{"compound": "Mo₃ReS₈", "space_group": "P6̄m2", "method": "r²SCAN+D3(BJ)", "N(E) within ~0.4 eV of EF [states/eV per atom]": 0.257}
{"compound": "hexagonal Mg₂Ni", "space_group": "P6₂22", "method": "DFT-LDA", "N(E) within ~0.4 eV of EF [states/eV per atom]": 0.502}
{"compound": "H2MnFeO4", "space_group": "Pmc21", "system": "at 4 GPa", "method": "GGA-PBEsol", "N(E) within ~0.4 eV of EF [states/eV per atom]": 0.411, "spin polarisation in the vicinity of the Fermi level [%]": -36.04, "largest on-site spin moment [μB]": 3.421}
{"compound": "IrNiCuAl₃", "space_group": "Cmcm", "method": "GGA-PBEsol", "N(E) within ~0.4 eV of EF [states/eV per atom]": 0.417}
{"compound": "Ga₂NAs", "space_group": "P3m1", "system": "under an applied pressure of 2 GPa", "method": "r²SCAN", "N(E) within ~0.4 eV of EF [states/eV per atom]": 0.264}
{"compound": "Ba₂La₂CdO₆", "space_group": "I4/mmm", "method": "LAK", "N(E) within ~0.4 eV of EF [states/eV per atom]": 0.069}
{"compound": "IrCo", "space_group": "R3̄m", "system": "+2.4% [0001] uniaxial strain", "method": "r²SCAN", "N(E) within ~0.4 eV of EF [states/eV per atom]": 1.101, "largest on-site spin moment [μB]": 1.926}
{"compound": "ZrNbP", "space_group": "Pnma", "system": "biaxial ε∥ = -1.2%, (001) plane", "method": "GGA-PBEsol", "N(E) within ~0.4 eV of EF [states/eV per atom]": 0.428, "E_strained − E_unstrained [meV per atom]": 6.249, "mean in-plane stress (negative in compression) [GPa]": -4.936}
{"compound": "Mg₃FeTe₄", "space_group": "P4̄m2", "system": "(110) biaxial strain, ε∥ = +3.6%, ε⊥ = 0", "method": "DFT-LDA", "remark": "doubtful", "N(E) within ~0.4 eV of EF [states/eV per atom]": 0.425, "E_strained − E_unstrained [meV per atom]": 20.39}
{"compound": "PdNi5", "space_group": "R32", "system": "spins alternating (10-10) planes", "method": "GGA-PBE", "remark": "doubtful: the average over energy may be far from the value at the Fermi level itself, and can even change the other way", "N(E) within ~0.4 eV of EF [states/eV per atom]": 2.147}
{"compound": "ZrV₃O₈", "space_group": "C2/m", "system": "-1% [010] uniaxial strain", "method": "GGA-PBEsol", "N(E) within ~0.4 eV of EF [states/eV per atom]": 0.524, "spin polarisation in the vicinity of the Fermi level [%]": 86.75, "largest on-site spin moment [μB]": 1.027, "E_strained − E_unstrained [meV per atom]": 0.801, "stress along the uniaxial loading direction (positive for tension) [GPa]": -2.870}
{"compound": "copper thiophosphate", "space_group": "P2₁", "method": "r²SCAN", "N(E) within ~0.4 eV of EF [states/eV per atom]": 0.446, "energy per atom referenced to the Pmn21 atomic arrangement [meV per atom]": 133.9}